{"formula": "Mg3La3PdIn2", "sg": "No. 189", "xc": "r²SCAN", "lattice parameter a [Å]": 7.715, "unit-cell parameter c [Å]": 4.766, "calculated density [g/cm^3]": 5.580, "mean NN distance [Å]": 3.025, "shortest nearest-neighbor distance [Å]": 2.965}